First-principles data

We ran DFT (PBEsol) on Cl substitution for Si at the (111) TB in MnP-type NiSi (one solute atom per 1.14 nm²) (remark: not checked against measurements) and found that its min E_seg vs. substitutional solute in bulk NiSi (E_seg < 0: segregation favored) is -0.61 eV.